Formula  Symmetry  Case  Method  V/N [Å^3/atom]
trigonal Ga2In2PSb3  P3m1  at a pressure of 2 GPa  PET-OMAD-S (machine-learned potential)  28.2
tetragonal ordered Zr0.5Ti0.5O2  P-421m  ε_[001] = +2%, uniaxial  rigid-ion Morse (force field)  11.7